DFT results

formula, case, method, remark, result
substitutional N on the O site in amorphous In-Ga-O (In:Ga = 1:1), "O site with bonds to Ga (1.90, 1.92 Å) and In (2.24 Å) before defect formation, εF at the CBM, μ = ½E(N2) and ½E(O2)", r2SCAN, "a learned potential made the glass; not checked against measurements, and a related check on crystals missed; a single hole may be bound too weakly; one site in one model; may include the glass's own relaxation", formation energy (charge 0) 4.25 eV
interstitial H near the interface of SiO2 on Si(001) (model 2), "0.1 Å into the Si from interface 2, bonded to 2 Si at charge +1, bonded to 1 Si at charge -1, Fermi level at the VBM of Si, against H2 molecules", HISS, one site in one model; includes a wider rearrangement of the stack; not checked against measurements, formation energy (charge +1) -0.23 eV
CH adsorbed on Ir(111) precovered with 5.8 CH per nm², 1.03 nm² cell, rev-vdW-DF2, this method missed its lab check on clean surfaces, formation energy (against CH4(g) and H2(g)) 0.82 eV; change in adsorption energy from the clean surface (positive if weaker) 0.41 eV
interstitial H near the interface of amorphous Al2O3 on β-Ga2O3(-201), "5.3 Å into the amorphous Al2O3 from interface 1, bonded to 1 O at charge +1, bonded to 2 Al at charge -1, Fermi level at the VBM of β-Ga2O3, against H2 molecules", r2SCAN, one site in one model; not checked against measurements, formation energy (charge +1) -3.08 eV; formation energy (charge 0) 2.44 eV; formation energy (charge -1) 4.10 eV
interstitial F in amorphous In-Zn-O with an In/Zn atomic ratio of 1/5, "site-averaged, EF at the CBM, relative to ½F2", r2SCAN, a learned potential made the glass; not checked against measurements, formation energy (charge -1) -3.03 eV
an O vacancy near the interface of amorphous Al2O3 on amorphous InGaZnO4, "3.9 Å into the amorphous InGaZnO4 from interface 2, at a site bonded to 3 Ga + 1 Zn, Fermi level at the VBM of amorphous InGaZnO4, against O2 molecules", HISS, one site in one model; not converged with the cell's size; an unsure charge correction; a lower structure may be missing; not checked against measurements, formation energy (charge +2) -3.18 eV
Al(C2H5)Br on the Al/Sc-terminated (111) surface of Al3Sc, -, optB88-vdW//rev-vdW-DF2, the same calculation in rev-vdW-DF2 missed its lab check, "formation energy (against Al(s), HBr(g), CH4(g) and H2(g)) -1.24 eV"
acac adsorbed on Al-terminated θ-CuAl2(001) precovered with 10.9 O per nm², "1.46 nm² cell, acac: acetylacetonate", rev-vdW-DF2, this method missed its lab check on clean surfaces; the surface itself rearranges; the layer has a lower arrangement that the search missed; may include a further rebuilding of the surface, "formation energy (against CH4(g), H2O(g) and H2(g)) 2.68 eV; change in adsorption energy from the clean surface (positive if weaker) 0.13 eV"
Mo(cyclo[CCHCHCHCH]) adsorbed on Mo/N-terminated β-Mo2N(001), -, RPBE//rev-vdW-DF2, the same calculation in rev-vdW-DF2 missed its lab check, "formation energy (against Mo(s), CH4(g) and H2(g)) 7.13 eV"
O interstitial in 3:2:1 (In:Ga:Zn) amorphous In-Ga-Zn oxide, "EF = E_CBM, μ_O = ½E(O2), peroxide site, bond lengths at q = 0: O(1)–Ga 1.86 Å, O(1)–In 2.18 Å, O(2)–Ga 2.16 Å, O(2)–In 2.17 Å", DD-PBE0, "a learned potential made the glass; not checked against measurements, and a related check on crystals missed; one site in one model", formation energy (charge 0) 0.57 eV; formation energy (charge -2) -1.31 eV
BHCl/Rh(211), -, optB88-vdW//rev-vdW-DF2, "the same calculation in rev-vdW-DF2 missed its lab check; some starts fell apart, so it may be short-lived", "formation energy (against BH3(g), HCl(g) and H2(g)) -3.07 eV"
interstitial O in amorphous In-Ga oxide (In:Ga = 1:2), "at a site where it rests at charge 0 as a peroxide ion, with O bonded to Ga at 1.88 Å, Ga at 2.12 Å, and O bonded to Ga at 2.00 Å, Ga at 2.01 Å, Fermi level at the conduction band minimum, against ½O2", HISS, "a learned potential made the glass; not checked against measurements, and a related check on crystals missed; one site in one model", formation energy (charge 0) 1.06 eV
MoHI3/Mo(110), -, RPBE//rev-vdW-DF2, "the same calculation in rev-vdW-DF2 missed its lab check; some starts fell apart, so it may be short-lived", "formation energy (against Mo(s), HI(g) and H2(g)) -5.10 eV"
interstitial O in amorphous Ga-Zn-O with an Ga/Zn atomic ratio of 2/1, "peroxide site, distances for charge 0: r(Ga–O_a) = 1.85, 1.97 Å, r(Zn–O_b) = 2.03 Å, r(Ga–O_b) = 2.13 Å, EC − EF = 0, ref. ½O2", HISS, "a learned potential made the glass; not checked against measurements, and a related check on crystals missed; a single hole may be bound too weakly; one site in one model", formation energy (charge -1) 0.26 eV
CH3C(C)CHC(CH3)CHO/Ru(0001), -, r²SCAN+rVV10//rev-vdW-DF2, the same calculation in rev-vdW-DF2 missed its lab check, "formation energy (against CH4(g), H2O(g) and H2(g)) 5.59 eV"
(CH3)3CNH bound to the silicon-terminated (10-11) face of hexagonal-phase MoSi2, -, optB88-vdW//rev-vdW-DF2, the same calculation in rev-vdW-DF2 missed its lab check, "formation energy (against CH4(g), NH3(g) and H2(g)) 1.18 eV"
interstitial molecular N2 in amorphous InGaZnO4 quenched at 270 K/ps, "adjacent to a void, where the charge 0 state is an N2 molecule with one N bound to In (2.62 Å) and one bound to no metal, Fermi energy at the conduction band edge, relative to gaseous N2", HSE06, a learned potential made the glass; not checked against measurements; without dispersion; one site in one model, formation energy (charge 0) 0.67 eV
WO(C2H5)F3/W(110), -, r²SCAN+rVV10//rev-vdW-DF2, the same calculation in rev-vdW-DF2 missed its lab check, "formation energy (against W(s), CH4(g), HF(g), H2O(g) and H2(g)) -3.63 eV"
Rh(Me-amd)(CO) adsorbed on Al/Rh-terminated RhAl(110), "Me-amd: N,N'-dimethylacetamidinate", r²SCAN+rVV10//rev-vdW-DF2, the same calculation in rev-vdW-DF2 missed its lab check, "formation energy (against Rh(s), CH4(g), NH3(g), H2O(g) and H2(g)) 5.15 eV"
amorphous In2O3 with an O vacancy, "site-averaged, EF at the CBM, relative to ½O2", HISS, a learned potential made the glass; not checked against measurements, formation energy (charge +2) 2.92 eV
adsorbed SiH2N(C(CH3)(NCH(CH3)2))(CH(CH3)2) on the silicon-terminated (111) surface of NiSi2, -, r²SCAN+rVV10//rev-vdW-DF2, the same calculation in rev-vdW-DF2 missed its lab check, "formation energy (against CH4(g), NH3(g), SiH4(g) and H2(g)) 5.71 eV"
interstitial hydrogen near the interface of a HfO2/SiO2 stack on Si0.75Ge0.25(001) strained to the Si lattice, "1.0 Å into the Si0.75Ge0.25 from interface 1, the upper (001) face of Si0.75Ge0.25 against SiO2, bonded to 2 Si at charge +1, bonded to 1 Si at charge -1, Fermi level at the VBM of Si0.75Ge0.25, against H2 molecules", HISS, one site in one model; not checked against measurements, formation energy (charge +1) 0.60 eV
Ni(acac) adsorbed on Ni(111), acac: acetylacetonate, rev-vdW-DF2, this method missed its lab check, "formation energy (against Ni(s), CH4(g), H2O(g) and H2(g)) 5.05 eV"
CCHCHCHC/Pt(111), -, RPBE//rev-vdW-DF2, the same calculation in rev-vdW-DF2 missed its lab check, formation energy (against CH4(g) and H2(g)) 6.59 eV
O-vacancy defect near the interface of an amorphous HfO2 film on amorphous Al2O3, "in a-HfO2 3.0 Å from interface 2, at a site bound to 2 Hf, Fermi energy at the a-HfO2 valence-band edge, against the isolated O2 molecule", r2SCAN, one site in one model; a lower structure may be missing; not checked against measurements, formation energy (charge +2) 0.47 eV
Ta((CH3)3CNH)(NH2) adsorbed on N-terminated ε-TaN(10-11), -, RPBE//rev-vdW-DF2, the same calculation in rev-vdW-DF2 missed its lab check, "formation energy (against Ta(s), CH4(g), NH3(g) and H2(g)) 2.18 eV"
TiCpCl adsorbed on Si-terminated C49-TiSi2(021) (axes a < c < b), -, optB88-vdW//rev-vdW-DF2, the same calculation in rev-vdW-DF2 missed its lab check; the surface itself rearranges, "formation energy (against Ti(s), CH4(g), HCl(g) and H2(g)) 1.49 eV"
O interstitial in 4:2:3 (In:Ga:Zn) amorphous In-Ga-Zn oxide, "at a site where it rests at charge 0 as a peroxide ion, with O bonded to Ga at 1.96 Å, Zn at 2.07 Å, and O bonded to Zn at 2.19 Å, In at 2.29 Å, In at 2.37 Å, Fermi level at the conduction band minimum, against ½O2", HISS, "a learned potential made the glass; not checked against measurements, and a related check on crystals missed; a single hole may be bound too weakly; one site in one model", formation energy (charge -1) 0.73 eV
interstitial H near the interface of pseudomorphic Al0.25Ga0.75N on GaN(0001), "0.1 Å into the Al0.25Ga0.75N from interface 2, the N face, (000-1), of GaN against Al0.25Ga0.75N, bonded to 1 Ga + 1 N at charge +1, bonded to 1 Al + 2 Ga at charge -1, Fermi level at the VBM of GaN, against H2 molecules", HSE06, one site in one model; not checked against measurements, formation energy (charge +1) -0.66 eV; formation energy (charge 0) 2.98 eV; formation energy (charge -1) 4.88 eV
SiClI2 adsorbed on Si-terminated Mo3Si(110), -, RPBE//rev-vdW-DF2, the same calculation in rev-vdW-DF2 missed its lab check, "formation energy (against HCl(g), SiH4(g), HI(g) and H2(g)) -2.91 eV"
CH3CHNHCH3 adsorbed on Ni/Si-terminated NiSi(111), -, RPBE//rev-vdW-DF2, the same calculation in rev-vdW-DF2 missed its lab check, "formation energy (against CH4(g), NH3(g) and H2(g)) 2.56 eV"
atomic Co adsorbed on Co(0001), -, r²SCAN+rVV10//rev-vdW-DF2, the same calculation in rev-vdW-DF2 missed its lab check, formation energy (against Co(s)) 0.95 eV